Simulation summary

When the (100) surface of AgInSe2 in P4/nmm (7.8 Å film) is calculated with DFT-PBEsol, the ionisation energy is 5.0 eV.
When the (010) surface plane of sinoite (disilicon dinitride oxide) (5.5 Å film) is calculated with DFT (r2SCAN), the ionisation energy is 6.6 eV.
We ran HSE06@PBE on the AlB2N3 (100) surface in I-4m2, #119 (8.1 Å film) and found that its ionisation energy is 6.4 eV.
We ran DFT-PBEsol on the beta-gallium oxide (100) surface (12.1 Å film) and found that its ionisation energy is 7.1 eV.